rev-vdW-DF2 predicts that Li<sub>3</sub>N (lithium nitride) (Pm-3m, no. 221) (remark: without LO-TO splitting) has an ω<sub>max</sub>(Γ) of 670 cm⁻¹. r²SCAN predicts that Li<sub>6</sub>YLuSb<sub>4</sub> (lithium yttrium lutetium antimonide) (C2/m, no. 12) (remark: without LO-TO splitting) has an ω<sub>max</sub>(Γ) of 412 cm⁻¹. GGA-PBEsol gives PtNiSi (platinum nickel silicide) (P4<sub>2</sub>/mmc, no. 131) (remark: without LO-TO splitting) an ω<sub>max</sub>(Γ) of 429 cm⁻¹. r²SCAN+rVV10 predicts that Ti2SSeTe2 (P3m1) (remark: without LO-TO splitting) has an ω<sub>max</sub>(Γ) of 341 cm⁻¹.